Simulation summary

Crystal & Space group & Functional & Valence-band hole effective mass at an angle of 6° to the reciprocal axis c* [m₀] & Hole effective mass along the b axis [m₀] & Hole mass 6° off the a-axis [m₀] \\
\hline
Ca2CrSbO6 & P21/m & r²SCAN+U & 5.4 & 6.8 & 23 \\